Simulation summary

formula, space group, theory, reflectance (λ = 450 nm) [%], reflectance (λ = 550 nm) [%], reflectance (λ = 633 nm) [%], reflectance (λ = 650 nm) [%]
Pd3Cu2Au2, C2/m, DFT-r2SCAN, 55, 59, 63, 64
CaPt2SnSb, P21/m, DFT-r2SCAN, 38, 56, 59, 60
TiCo2, P63/mmc, DFT-r2SCAN, 57, 57, 58, 58
CaY4Rh5, P4/mmm, DFT-r2SCAN, 33, 45, 56, 59
Sr3Ni4Ge4, I-43m, DFT-r2SCAN, 45, 49, 57, 58
VRhGe, P4/nmm, DFT-r2SCAN, 53, 56, 61, 60
Zr6Zn23, Fm-3m, DFT-r2SCAN, 54, 57, 55, 55
Zr4RhAg, Cmmm, DFT-r2SCAN, 58, 60, 62, 62
YPt2In2, P-3m1, DFT-r2SCAN, 53, 55, 59, 59
CaAu2Zn2In, P-3m1, DFT-r2SCAN, 68, 71, 68, 67
TaMoIr6, P-6m2, DFT-r2SCAN, 61, 60, 58, 58
TbAu3Al7, R-3c, DFT-r2SCAN, 57, 58, 59, 58